First-principles data

Compound & Case & Method & Remark & Electric quadrupole interaction constant C_Q(⁶⁷Zn) [MHz] & Quadrupole asymmetry parameter η \\
\hline
am-InGaZnO4 & Zn atom (bonded to 4 O; 3.10 Å from the defect) at interstitial H (charge -1; as a hydroxyl; nearest metals Zn at 2.2 Å, Zn at 2.4 Å, In at 2.8 Å, Ga at 2.9 Å and Zn at 3.1 Å) & r2SCAN meta-GGA & such values missed their lab check; a learned potential made the glass; metals trap two of the electrons, and in HSE06 such forms are almost never as stable as charge +1; includes a lasting rearrangement of the glass & 20.7 & 0.29 \\